Computed values

Calculations on the vacancy–Sr complex (VO–SrHf) in o-hafnium oxide in Pca21 (charge +1, spin 1/2, on the O site with 3 Hf at a mean 2.10 Å, about C1 symmetry, nucleus: Hf with 7 O at 2.05 to 2.26 Å, 2.08 Å from the atom with the most spin) with HSE (remark: this charge is never the stable one; the electron may be partly the host's own; the isotropic part lacks core polarization) yield an isotropic component of the ¹⁷⁷Hf hyperfine tensor of -22.2 MHz and a ¹⁷⁷Hf dipolar HFC A_dip (A∥ = A_iso + 2A_dip) of -0.66 MHz.
Calculations on Ag-doped tetragonal (P42/nmc) HfO2 with Ag on 6.25% of cation sites and compensating vacancies on 4.69% of O sites (zero pressure, one Hf30Ag2O61 SQS) with r2SCAN+rVV10 (remark: the tetragonal cell is distorted, and is tetragonal only on average) yield an effective coordination of Ag atoms of 6.4, a mean bond length at Ag sites of 2.479 angstrom, an effective coordination of Hf atoms of 6.6, a mean bond length at Hf sites of 2.128 angstrom, an effective coordination of O atoms of 3.4 and a mean bond length at O sites of 2.136 angstrom.
Calculations on the GeH(GeH3)2-GeH3 + CH3COOOH reaction (aqueous Ge-Ge oxidation, cluster model of Ge) (3 additional explicit water molecules, 1 M etchant, single-step oxidation) with LC-ωPBE-D3(BJ)/SMD//B3LYP-D4 (remark: this method missed its lab check) yield a transition-state Gibbs free energy relative to separated reactants, formation of 2 Ge-O bonds with Ge-Ge and O-O cleavage and H transfer at 25 °C of 173.7 kJ/mol.
With BEEF-vdW on rescaled rev-vdW-DF2 geometries, we obtain for F/Mo3Si(110) with Si termination, F present as an atomic layer (4.4 F atoms per nm²) (remark: the same calculation in rev-vdW-DF2 missed its lab check on pure metals) an E_ads per F atom vs. gas-phase HF − ½ H2, negative when exothermic of -1.14 eV.